Calculations on Ag2CrF8 (silver chromium fluoride) (P21/c, No. 14) with r²SCAN yield a calculated band gap of 0.8 eV.

Calculations on Y2RhSi2 (yttrium rhodium silicide) (C2/m, No. 12) with r²SCAN yield a bulk modulus of 110 GPa.

With r²SCAN, we obtain for YS2 (C2/m) a total magnetic moment per atom of 0.0 Bohr magnetons per atom.

With HSE06+D3, we obtain for SrYScTe4 (strontium yttrium scandium telluride) (Pnma, No. 62) a calculated band gap of 1.1 eV.

With r²SCAN, we obtain for HfZn2Al intermetallic (P4/mmm, No. 123) a volume of 16 Å³ per atom.

With r²SCAN, we obtain for PrRhAl (Pnma) a density of 7.29 g cm⁻³, a decomposition energy ΔE_d (compound minus competing phases) of -25 meV/atom and a density of states at the Fermi energy of 0.61 per eV per atom.

With a search for surface states (r²SCAN), we obtain for Ba3La4O9 (R3) (remark: may differ on a face or cut of like energy; a learned potential puts a cut that couldn't be used 0.19 J/m² lower) a surface band gap (semilocal DFT) of 2.32 eV.

Calculations on NaGeSbO5 (C2/c, No. 15) with r²SCAN+rVV10 yield a total magnetic moment per atom of 0.0 Bohr magnetons per atom.

With r²SCAN, we obtain for the (0 0 1) surface plane of Ba4Sn3O10 (barium tin oxide) (I4/mmm, No. 139) an ionisation energy of 3.9 eV.

Calculations on Pb7ZnZr8O24 (lead zinc zirconium oxide) (P1, No. 1) with PBEsol yield a bulk modulus of 94 GPa.

With r²SCAN, we obtain for the (1 0 0) surface plane of Sc2Au intermetallic (Pnma, No. 62) a specific surface energy of 1.5 J/m².

Calculations on Li4CoH5 (lithium cobalt hydride) (I4/m, No. 87) with r²SCAN yield a ΔH_f of -0.4 eV per atom.